Computed values

Calculations on an H on metal at an O vacancy holding two H (charge 0) in amorphous 1:4:1 indium-gallium-zinc oxide with r²SCAN (remark: such values missed their lab check, which had only other elements; a learned potential made the glass; some sites include a lasting rearrangement of the glass) yield a mean magnitude of the ²H quadrupolar coupling constant C_Q over 16 sites of 0.070 MHz, a magnitude of the ²H NQCC C_Q, lowest of 16 sites of 0.040 MHz, a max. absolute ²H QCC (C_Q, 16 sites) of 0.097 MHz, a 1σ dispersion in the magnitude of C_Q (e²qQ/h) for ²H over 16 sites of 0.016 MHz, a site-averaged ²H quadrupolar coupling magnitude abs(C_Q) over 6 sites bonded to 1 Ga of 0.075 MHz and a mean magnitude of the nuclear quadrupole coupling constant C_Q of ²H over the 3 sites bonded to 1 Ga and 1 Zn of 0.070 MHz.